First-principles data

CoNiCu2 (P3m1), Pd_{Co} defect, with 25% palladium by N12 -> DOS near E_F (about ±0.4 eV) 0.887 states/eV per atom, spin polarization near E_F -54.93 %, M_tot per cell 6.171 Bohr magnetons, largest local magnetic moment (spin contribution) 1.520 Bohr magnetons
Y2Fe3Si (P63/mmc), Ti substituting for Y, 1 in 12 by r2SCAN meta-GGA (remark: doubtful) -> DOS near E_F (about ±0.4 eV) 0.809 states/eV per atom, spin polarization near E_F -59.21 %, M_tot per cell 34.36 Bohr magnetons, largest local magnetic moment (spin contribution) 2.605 Bohr magnetons
ordered Sn0.6Ge0.3Si0.1 (Cm), neutral V_{Sn} defect (site 3 of 6), supercell of 30 atoms by DFT (PBEsol) -> DOS near E_F (about ±0.4 eV) 0.283 states/eV per atom
NbSnPt2S8 (C2/m), neutral Pt-on-S antisite (site 2 of 4), 24-atom cell by r²SCAN+rVV10 (remark: doubtful: the average over energy may be far from the value at the Fermi level itself, and can even change the other way) -> DOS near E_F (about ±0.4 eV) 0.206 states/eV per atom
Hf2N (P-3m1) by OFR2 -> DOS near E_F (about ±0.4 eV) 0.644 states/eV per atom
RuCuAl4 (I4/mmm), neutral Al vacancy, 24-atom cell by vdW-DF-cx -> DOS near E_F (about ±0.4 eV) 0.454 states/eV per atom
NiCu2Al4 (I4/mmm), neutral Ni_{Al} defect, supercell of 28 atoms by DFT (PBEsol) -> DOS near E_F (about ±0.4 eV) 0.328 states/eV per atom
ScInMnSe3 (Cmcm) by r2SCAN meta-GGA (remark: not the ground state) -> DOS near E_F (about ±0.4 eV) 0.053 states/eV per atom, spin polarization near E_F -53.73 %, largest local magnetic moment (spin contribution) 4.281 Bohr magnetons
SnPt3SSe7 (P3m1), neutral O interstitial, 48-atom cell by DFT-LDA -> DOS near E_F (about ±0.4 eV) 0.188 states/eV per atom
Ti3TaPt2Al6 (Imm2) by DFT (PBEsol) -> DOS near E_F (about ±0.4 eV) 0.632 states/eV per atom
Sr2Mg6Sn3 (P-62m) by DFT (PBEsol) -> DOS near E_F (about ±0.4 eV) 0.342 states/eV per atom, modulus of rigidity (Hill average) 23.68 GPa, Young's modulus (Voigt–Reuss–Hill average) 58.55 GPa, c11 70.26 GPa, c12 26.49 GPa, c13 14.89 GPa
Mg2Au9Ag (P4/mmm), Cd_{Mg} defect, sublattice concentration 1/4 by HSEsol -> DOS near E_F (about ±0.4 eV) 0.235 states/eV per atom